formula  space group  system  method  remark  result
triclinic Zn7Ga3  P-1  neutral vacant zinc site (Va_Zn) (site 2 of 4), 30-site supercell  DFT (PBEsol)  doubtful  density of states within about 0.4 eV of the Fermi level 0.269 states/eV per atom
CaV3Sb4  Fmmm  W substituting for V (site 1 of 2), 1 in 12  WC  -  density of states within about 0.4 eV of the Fermi level 0.816 states/eV per atom
MnHgSe2  P63/mmc  -  mBEEF  -  density of states within about 0.4 eV of the Fermi level 0.195 states/eV per atom; spin polarisation near the Fermi level 64.84 %; largest spin moment on one atom 3.418 μB
trigonal Mg6Rh2Pd  P-3m1  silver at the magnesium position (Ag_Mg) (next to 3 Mg, 1 Pd and 3 Rh), substitution level 1/24  optB88-vdW  -  density of states within about 0.4 eV of the Fermi level 0.328 states/eV per atom
Sr2Ca6IrPd  Fm-3m  neutral N interstitial, 40-atom cell  DFT (PBEsol)  -  density of states within about 0.4 eV of the Fermi level 0.696 states/eV per atom
Ba3Sr3Ca  P63/m  -  HSE06 hybrid DFT  -  density of states within about 0.4 eV of the Fermi level 1.238 states/eV per atom
Ti2WCu  P4/mmm  neutral W vacancy, 32-atom cell  rev-vdW-DF2  -  density of states within about 0.4 eV of the Fermi level 1.051 states/eV per atom
orthorhombic GaB4P4Sb  Imm2  neutral vacant boron site (Va_B) (site 2 of 4), 50-site supercell  DFT (PBEsol)  -  density of states within about 0.4 eV of the Fermi level 0.090 states/eV per atom
cubic V6CrGe  Pm-3  neutral interstitial hydrogen atom (H_i), 32-site supercell  r2SCAN meta-GGA  -  density of states within about 0.4 eV of the Fermi level 0.836 states/eV per atom
orthorhombic Ni3CuAl2  Cmmm  neutral vacant nickel site (Va_Ni) (next to 4 Al, 4 Cu and 4 Ni), 36-site supercell  DFT (PBEsol)  -  density of states within about 0.4 eV of the Fermi level 0.471 states/eV per atom
cubic Ba3SrAu4  Im-3m  neutral strontium interstitial (Sr_i), 32-site supercell  HSE06 hybrid DFT  -  density of states within about 0.4 eV of the Fermi level 0.625 states/eV per atom
V6GeSb  Pm-3  Si substituting for Ge, 1 in 4  r²SCAN+D3(BJ)+SOC  -  density of states within about 0.4 eV of the Fermi level 1.047 states/eV per atom
hexagonal URuSn  P-62m  -  DFT (PBEsol)  -  density of states within about 0.4 eV of the Fermi level 1.847 states/eV per atom; spin polarisation near the Fermi level 61.61 %; largest spin moment on one atom 1.363 μB
Pt5Cu3  R-3m  neutral Cu vacancy, 32-atom cell  AM05  -  density of states within about 0.4 eV of the Fermi level 0.831 states/eV per atom
CaPd4Ga6  P-6m2  -  DFT (PBEsol)  -  density of states within about 0.4 eV of the Fermi level 0.350 states/eV per atom
tetragonal ScZrTiAl  P4/nmm  neutral zirconium-on-titanium antisite defect (Zr_Ti), 32-site supercell  r²SCAN+SOC  -  density of states within about 0.4 eV of the Fermi level 0.952 states/eV per atom
trigonal Ti4Mo4C3N5  P3m1  -  SG4  -  density of states within about 0.4 eV of the Fermi level 0.509 states/eV per atom
orthorhombic YbMgSi  Pnma  -  mBEEF  -  density of states within about 0.4 eV of the Fermi level 0.078 states/eV per atom
tetragonal La2PdAgSb4  P-4m2  lithium at the palladium position (Li_Pd), substitution level 1/4  r²SCAN-L  -  density of states within about 0.4 eV of the Fermi level 0.474 states/eV per atom
tetragonal ScCo2NiC  P4/mmm  -  HSE06 hybrid DFT  -  density of states within about 0.4 eV of the Fermi level 0.290 states/eV per atom
MnGa2SbO8  Cmmm  neutral O vacancy (next to 1 Ga, 1 Mn and 1 Sb), 24-atom cell  HSE06 hybrid DFT  -  density of states within about 0.4 eV of the Fermi level 0.000 states/eV per atom; net spin moment of the cell 6 μB; largest spin moment on one atom 2.744 μB
monoclinic Mo4WAl  C2/m  -  rev-vdW-DF2  -  density of states within about 0.4 eV of the Fermi level 0.598 states/eV per atom
trigonal ZrPt2S2Se4  P3m1  arsenic at the sulfur position (As_S) (next to 3 Pt), x_As = 25%  HSE06+D3(BJ)  -  density of states within about 0.4 eV of the Fermi level 0.160 states/eV per atom
Ba4Ca5  I4/mmm  -  vdW-DF3-opt1  -  density of states within about 0.4 eV of the Fermi level 1.610 states/eV per atom